Simulation summary

## tetragonal MgHf2Pd3 (space group P4/mmm, #123)
PET-OMat-S (machine-learned potential) results
second-order elastic constant C44: 42.14 GPa
νH: 0.371

## trigonal CsNaMoCl6 (space group P312, #149), (0001) biaxial strain, ε = -2.4%
MACE-MPA-0 (machine-learned potential) results
lowest zone-centre optic mode frequency (negative when imaginary): 22.67 1/cm

## orthorhombic PtPd3 (space group Cmmm, #65)
r2SCAN meta-GGA results
λep: 0.418
mean free path of electrons at 300 K: 6.488 nm

## rhombohedral HgBe3S3Se (space group R3m, #160)
DFT (PBEsol) results
remark: doubtful
average high-frequency dielectric constant: 6.608
direction-averaged n(0): 2.571

## monoclinic Cd2SnSe2Te (space group C2/m, #12)
DFT (PBEsol) results
remark: doubtful: it relaxed to a cell whose proportions differ from the given one's by over 8%
density of states within about 0.4 eV of the Fermi energy: 0.183 states/eV per atom
maximum zone-centre vibrational frequency of the computational cell: 151.9 1/cm

## trigonal AsSeCl (space group P3m1, #156), under an applied pressure of 4 GPa
r2SCAN+D3(BJ) results
remark: without LO-TO splitting
highest phonon wavenumber at q = 0 (without LO–TO splitting): 294 1/cm

## wurtzite BeO
HSE06 hybrid DFT results
theoretical E_gap: 9.6 eV
experiment: band gap 10.59 eV (wurtzite)

## hexagonal SrIn5 (space group P6/mmm, #191), [11-20]–[0001] shear strain: +1.12%
r2SCAN meta-GGA results
remark: without LO-TO splitting
highest phonon wavenumber at q = 0 (without LO–TO splitting): 126 1/cm